Calculations on the band of the antisymmetric C-H stretch of CH3 bonded to Al (4 modes per cell) at the reacting site after the step Si-H* + AlMe3 → Si-AlMe2* + CH4 on H-terminated Si(100)-(2×1) (one H per dimer atom) (slab model with a cell area of 1.2 nm²) with rev-vdW-DF2 (remark: the product may have lower forms) yield an average length of the bonds undergoing the stretching vibration of 1.104 Å.
With r2SCAN+rVV10, we obtain for the band of the antisymmetric N-H stretch of weakly hydrogen-bonded NH2 bonded to Si (8 modes per cell) on α-cristobalite SiO2(101) surface with 4.9 NH2/nm² (slab model with a cell area of 1.6 nm²) (remark: one of several forms of this termination) an average length of the bonds undergoing the stretching vibration of 1.010 Å and a Cartesian interatomic force constant along the bond of 42.3 eV/Å².